DFT results

Mn2CoS3 (R-3m) was studied in r²SCAN+rVV10, where its net magnetic moment μ equals 0.00 μ_B/atom. Within r²SCAN+rVV10, NbO4C (R-3m) (remark: the magnetic order is undecided) is found to have a net magnetic moment μ of 0.17 μ_B/atom. Al3MnGe (Pmm2) was studied in DFT (r2SCAN), where its net magnetic moment μ equals 0.00 μ_B/atom. Within DFT (r2SCAN), IrFeV2 (Immm) (remark: the magnetic order is undecided) is found to have a net magnetic moment μ of 0.00 μ_B/atom. rutile-type ZrO2 (P42/mnm) was studied in DFT (r2SCAN), where its net magnetic moment μ equals 0.00 μ_B/atom. MoAu4Te4 (P-3) was studied in r²SCAN+rVV10, where its net magnetic moment μ equals 0.00 μ_B/atom. Within r²SCAN+rVV10, MgSbTe (Cm) is found to have a net magnetic moment μ of 0.00 μ_B/atom. Ru4C (P-3m1) was studied in DFT (r2SCAN), where its net magnetic moment μ equals 0.00 μ_B/atom. Within r²SCAN+rVV10, N2S3Cl2 (P21) is found to have a net magnetic moment μ of 0.00 μ_B/atom. CrFeAl10 (P312) was studied in DFT (r2SCAN), where its net magnetic moment μ equals 0.00 μ_B/atom. Mg2ZrO4 (P-4m2) was studied in DFT (r2SCAN), where its net magnetic moment μ equals 0.00 μ_B/atom. Fe5Si2S (P4/nmm) was studied in DFT (r2SCAN), where its net magnetic moment μ equals 0.00 μ_B/atom. Within DFT (r2SCAN), Cu3Bi2Cs3S6 (C2/m) is found to have a net magnetic moment μ of 0.00 μ_B/atom. Au3RhSb2 (Pbam) was studied in r²SCAN+rVV10, where its net magnetic moment μ equals 0.00 μ_B/atom. TaHfTh2Sb2 (P-4m2) was studied in DFT (r2SCAN), where its net magnetic moment μ equals 0.00 μ_B/atom. Within DFT (r2SCAN), InGeSi (P-3m1) is found to have a net magnetic moment μ of 0.00 μ_B/atom.